{"formula": "rock salt GaN with Ca on 25% of the cation sites and Sn on 25% of the cation sites", "case": "stress-free, one quasi-random Ga24Ca12Sn12N48 cell", "xc": "HSE06 on r2SCAN+rVV10 geometries", "remark": "this method missed its lab check", "calculated bandgap energy (counting any defect levels) [eV]": 2.17}
{"formula": "P21/c monoclinic phase of HfO₂ with Y dopants on 9.38% of cation sites and P co-dopants on 9.38%", "case": "stress-free, one quasi-random Hf26Y3P3O64 cell", "xc": "DFT (LDA)", "remark": "not checked against measurements", "calculated bandgap energy (counting any defect levels) [eV]": 3.61}
{"formula": "tetragonal (P42/nmc) HfO2 with Ca on 6.25% of the cation sites and Nb on 12.5% of the cation sites", "case": "stress-free, one quasi-random Hf26Nb4Ca2O64 cell", "xc": "DFT (LDA)", "remark": "not checked against measurements; the tetragonal cell is distorted, and is tetragonal only on average", "calculated bandgap energy (counting any defect levels) [eV]": 2.97}